DFT results

Q: What does DD-r2SCANH give for ordered PbSnSeS<sub>0.5</sub>Te<sub>0.5</sub> (space group No. 8) (+1% biaxial strain in the (001) plane)?
A: The calculated bandgap is 0.6 eV.

Task: estimate the r2SCAN+SOC result for the Ag-Al compound Ag<sub>8</sub>Al (space group No. 139) (+3% biaxial strain in the (110) plane, other dimensions held).
Answer: calculated bandgap 0.0 eV

Q: What does PBEsol give for K2NiF4-type Rb<sub>2</sub>ZnF<sub>4</sub>?
A: The calculated bandgap is 4.4 eV.

Task: estimate the HSE06 result for the Rh-Pt-Ga compound Rh<sub>3</sub>PtGa<sub>2</sub> (space group No. 10).
Answer: calculated bandgap 0.0 eV

Task: estimate the HSE06 result for ordered Ba<sub>0.5</sub>Ca<sub>0.5</sub>S (space group No. 166) (on the lattice of SrCaS2).
Answer: calculated bandgap 2.8 eV

Task: estimate the HSE06 result for the Mg-Y-Sn compound MgYSn<sub>2</sub> (space group No. 139).
Answer: calculated bandgap 0.0 eV

Q: What does HSE06 give for AgSbSn (space group No. 107) (remark: doubtful: it relaxed to a cell whose proportions differ from the given one's by over 8%)?
A: The calculated bandgap is 0.0 eV.

Task: estimate the HSE06 result for the manganese chromium sulfide MnCr<sub>2</sub>S<sub>4</sub> (space group No. 2) (remark: doubtful).
Answer: calculated bandgap 2.1 eV